Calculated properties

TlCdNd (space group No. 194) by DFT (r2SCAN) => average QTAIM charge of Nd 1.37 e, average QTAIM charge of Cd -0.35 e, average QTAIM charge of Tl -1.02 e
AgSeO4 (space group No. 62) by DFT (r2SCAN) => average QTAIM charge of Ag 1.18 e, average QTAIM charge of Se 2.93 e, average QTAIM charge of O -1.03 e
AlFeTa6 (space group No. 200) by DFT (r2SCAN) => average QTAIM charge of Ta 0.12 e, average QTAIM charge of Fe -0.82 e, average QTAIM charge of Al 0.07 e
Sn13La5 (space group No. 71) by DFT (r2SCAN) => average QTAIM charge of La 1.36 e, average QTAIM charge of Sn -0.52 e
InIrBaGe (space group No. 129) by DFT (r2SCAN) => average QTAIM charge of Ba 1.25 e, average QTAIM charge of Ir -0.79 e, average QTAIM charge of In -0.39 e, average QTAIM charge of Ge -0.07 e
silver bismuth diselenide (space group No. 164) by r²SCAN+rVV10 => average QTAIM charge of Ag 0.40 e, average QTAIM charge of Bi 1.09 e, average QTAIM charge of Se -0.74 e
Sc4ON3 (space group No. 221) by DFT (r2SCAN) => average QTAIM charge of Sc 1.83 e, average QTAIM charge of O -1.51 e, average QTAIM charge of N -1.93 e
AcWO4Br (space group C2/m) by DFT (r2SCAN) => average QTAIM charge of Ac 2.38 e, average QTAIM charge of W 2.98 e, average QTAIM charge of O -1.15 e, average QTAIM charge of Br -0.75 e
Zn3Au (space group No. 223) by DFT (r2SCAN) => average QTAIM charge of Au -1.03 e, average QTAIM charge of Zn 0.34 e
Na2SnCO7S (space group No. 11) by DFT (r2SCAN) => average QTAIM charge of Na 0.91 e, average QTAIM charge of Sn 1.50 e, average QTAIM charge of C 2.35 e, average QTAIM charge of S 4.06 e, average QTAIM charge of O -1.39 e
PtLaTe (space group No. 12) by r²SCAN+rVV10 => average QTAIM charge of La 1.68 e, average QTAIM charge of Pt -0.99 e, average QTAIM charge of Te -0.69 e
Bi8Se9 (space group R-3m) by r²SCAN+rVV10 => average QTAIM charge of Bi 0.84 e, average QTAIM charge of Se -0.75 e